Compound & System & Theory & Remark & Greatest recoil energy of any of the slab's O atoms [eV] & Greatest recoil energy of any of the slab's Si atoms [eV] & Greatest recoil energy of any of the slab's C atoms [eV] & Greatest recoil energy of any of the slab's H atoms [eV] \\
\hline
Si-CH$_3$-capped amorphous SiO$_2$ with 4.1 groups per nm² & one impact of a neutral 25 eV Ar atom, incident along the normal, on a line that passes 1.54 Å from O 3.2 Å below the top and 1.40 Å from O 5.8 Å below the top, slab at 0 K & r²SCAN molecular dynamics & the total energy wasn't well conserved; one trajectory, not a mean; a learned potential made the glass & 3.75 & 1.85 & 0.18 & 0.29 \\